Simulation summary

AlGaIn3As5 (R3m, #160) / PBEsol / theoretical band gap: 0.00 eV
Bi3AuCu (P2_1/m, #11) / HISS / theoretical band gap: 0.00 eV
AsSe2 (P2_1, #4) / rev-vdW-DF2 / theoretical band gap: 0.68 eV
Mo3NbTa2C3 (P3m1, #156) / r²SCAN / theoretical band gap: 0.00 eV
NiCo2Ru2 (P2/m, #10), -1% isotropic strain within the (001) plane / rev-vdW-DF2 / theoretical band gap: 0.00 eV
ordered Ge0.25Si0.75 (P-4m2, #115), under an applied pressure of 0.5 GPa / HSE06 / theoretical band gap: 0.95 eV
RuCs2O2Cl4 (I4/mmm, #139) / TASK / theoretical band gap: 1.77 eV
Al3GaP2As2 (Amm2, #38), under an applied pressure of 4 GPa / HSE06 / theoretical band gap: 1.84 eV
RbCsGe2F6 (Pm, #6) / DD-r²SCANH / theoretical band gap: 6.86 eV
CdSb2S4 (C2/m, #12) / HSE06+D3(BJ) / theoretical band gap: 1.72 eV
Sr4Cd (Pm-3m) / WC / theoretical band gap: 0.00 eV
BaSr3Mg2Sb4 (Cm) / PBEsol / theoretical band gap: 0.82 eV